DFT results

Substitutional Zr on the vanadium site in tantalum vanadium molybdenum carbide Ta$_2$VMoC$_2$ (No. 156) (1-in-4 replacement) was studied in N12 (remark: doubtful: the average over energy may be far from the value at the Fermi level itself, and can even change the other way), where its average DOS within approximately ±0.4 eV of the Fermi level equals 0.445 states/eV per atom. Within r2SCAN+SOC, substitutional Zr on the Hf site (site 2 of 4) in hafnium titanium carbide Hf$_7$TiC$_8$ (No. 166) (1-in-21 replacement) is found to have an average DOS within approximately ±0.4 eV of the Fermi level of 0.127 states/eV per atom. Substitutional Sn on the Pt site in L12 Fe$_3$Pt (1-in-8 replacement) was studied in r2SCAN, where its average DOS within approximately ±0.4 eV of the Fermi level equals 0.823 states/eV per atom, its spin polarization ratio near the Fermi energy equals -69.84 % and its maximum local spin moment equals 2.916 μB. A neutral interstitial B atom in Ca-Y-Al compound Ca$_3$YAl$_8$ (No. 156) (36 atoms per supercell) was studied in r2SCAN, where its average DOS within approximately ±0.4 eV of the Fermi level equals 0.439 states/eV per atom.